Calculated properties

formula & system & functional & remark & Bader charge of Hf (ground state) [e] & Bader charge of Hf (with the core hole, counting its charge) [e] \\
\hline
monoclinic HfO$_{2}$(001) after amination, with bridge-bonded NH$_{2}$ at 3.8 nm⁻² and bridge-bonded OH at 3.8 nm⁻² & surface Hf atom (bonded to 6 O; 1.7 Å below the adsorbate-free surface's top heavy atom) beside reacted SiMe3Cl (split into C3H9Si (on N) and Cl (on Hf)), areal coverage of 0.95 per square nanometer & r2SCAN on r2SCAN+rVV10 geometries & the surface is metastable, as it has a lower form; other products may be lower & 2.62 & 2.77 \\